Simulation summary

With SCAN+rVV10, we obtain for NbYSe4 (space group I4_1/a, no. 88) a computed band-gap energy of 0.69 eV. With HSE06 hybrid DFT, we obtain for In3Ru (space group P4_2/mnm, no. 136) (under biaxial strain of -1.5% in the (110) plane) a computed band-gap energy of 0.48 eV. Calculations on C14H20MnN2S10 (space group P-1, no. 2) with r²SCAN+D3(BJ) yield a computed band-gap energy of 1.69 eV. With optB88-vdW, we obtain for Mo4Ti3 (space group I4/mmm, no. 139) (external pressure of 10 GPa) a computed band-gap energy of 0.00 eV. With HSE12s, we obtain for PtAgB (space group P-3m1, no. 164) (-3% strain along the [11-20] axis, no transverse cell relaxation) a computed band-gap energy of 0.00 eV. With r²SCAN0, we obtain for Hg3Zn3Se5Te (space group P3m1, no. 156) a computed band-gap energy of 0.63 eV. With DD-r²SCANH, we obtain for C7H5NO5 (space group P-1, no. 2) (under biaxial strain of +0.8% in the (100) plane) a computed band-gap energy of 5.17 eV. With HSE06+D3(BJ), we obtain for TiWS4 (space group P-6m2, no. 187) a computed band-gap energy of 0.00 eV. With LDA (VWN), we obtain for Al9Cu4Pt2 (space group P-3m1, no. 164) a computed band-gap energy of 0.00 eV. With PBEsol+DMFT, we obtain for Ru6NiCo (space group Cmmm, no. 65) (constrained to the CoNiCu6 lattice) a computed band-gap energy of 0.00 eV. With PBEsol+DMFT, we obtain for CrMoP2 (space group P-6m2) (P-6m2 order with 19% unlike pairs) a computed band-gap energy of 0.00 eV. Calculations on CoZnS2 (space group P-4m2, no. 115) (constrained to the ZnCoSe2 lattice) with r²SCAN+rVV10 yield a computed band-gap energy of 1.29 eV. Calculations on C6H12N2O8 (space group P-1) with HISS yield a computed band-gap energy of 6.12 eV. With HSE06 hybrid DFT, we obtain for Rh2O3(II)-type Fe2O3 (space group Pbcn) (-2.25% biaxial strain in the (100) plane, other dimensions held) a computed band-gap energy of 2.04 eV. When unstrained Fe2O3 (hematite, R-3c) is measured, the band gap is 2.2 eV. With evGW0@r²SCAN, we obtain for MoLi2S4 (space group Fd-3m, no. 227) a computed band-gap energy of 2.20 eV. With WC, we obtain for Ti3Cu (space group Pm-3m) (-0.5% biaxial strain in the (110) plane) a computed band-gap energy of 0.00 eV.